Crystal & Space group & Case & Theory & Remark & Result \\
\hline
orthorhombic Ba1 S3 Sr2 & Immm & Cl incorporated on the S sublattice (site 1 of 2), 1 of 15 replaced & DFT (r2SCAN) & - & lattice parameter a 4.353 Å; unit cell dimension b 6.180 Å; unit-cell parameter c 13.10 Å; mean dopant-site bond length (CN = 6) 3.183 Å; lattice volume change on a per-atom basis -0.342 % \\
rhombohedral Al1 C1 Mo2 & R3m & (11-20) surface plane, 7.5 Å thick film & DFT-PBEsol & - & theoretical VBM–CBM gap 0.00 eV \\
pyrite-type GeN$_2$ & - & Au incorporated on the Ge sublattice, 1 of 8 replaced & DFT (r2SCAN) & doubtful & energy of substitution 4.34 eV \\
HfZrS2Se2 & Pm & - & r2SCAN+D3(BJ) & - & average layer-to-layer distance 6.032 Å \\
orthorhombic Ge1 O8 Sn3 & Immm & neutral Li in an interstitial position, supercell size: 24 atoms & SCAN & - & theoretical largest energy gap near the Fermi level 1.645 eV; theoretical occupied-unoccupied gap 0.000 eV \\
In2PSb & P3m1 & - & DFT (r2SCAN) & - & lattice parameter a 4.391 Å; unit-cell parameter c 7.259 Å \\
D019 Ti3In & P63/mmc & Sn substituting for Ti, 1 in 18 & PET-OMAD-S (machine-learned potential) & - & energy of substitution -0.11 eV \\
hexagonal O4 Si1 Sn1 & P6$_3$mc & - & EV93 & doubtful & reciprocal of the direction-averaged inverse hole effective mass 2.974 m_0 \\